Computed values

formula & case & theory & remark & core-level Rh 3d5/2 binding energy (from the Fermi level, calibrated to one measured line) [eV] & core-level Rh 3d5/2 binding-energy shift (relative to the substrate's own line) [eV] \\
\hline
adsorbate-free Rh (111) facet & surface Rh atom (bonded to H and 9 Rh; level with the adsorbate-free surface's top heavy atom; one of 6 alike) beside reacted SiH3(NMe2) (split into C2H6NSi (on Rh) and 3 × H (on Rh)), surface coverage 1.01 nm⁻² & PBEsol ΔSCF on r2SCAN+rVV10 geometries & its lab check passed, but had no case like this; other products may be lower & 306.82 & -0.40 \\